Simulation summary

* Sc4OsHg3 (P4/mmm, no. 123): r²SCAN Drude plasma frequency 4.46 eV, vF,rms 4.85 ×10⁵ m/s, electrical resistivity times electron MFP 13.1 ×10⁻¹⁶ Ω m², ħω_p,min 4.42 eV, highest plasma frequency ωp in any direction 4.53 eV, product of resistivity and electron mean free path along the most favourable axis 11.4 ×10⁻¹⁶ Ω m²
* Rb3PaPu2Se6 (C2/m): r²SCAN+rVV10 occupation n_5f per Pu atom 5.5, EF-referenced center of mass of the occupied Pu 5f partial DOS -0.90 eV, occupation n_4p per Se atom 4.7, EF-referenced center of mass of the occupied Se 4p partial DOS -3.57 eV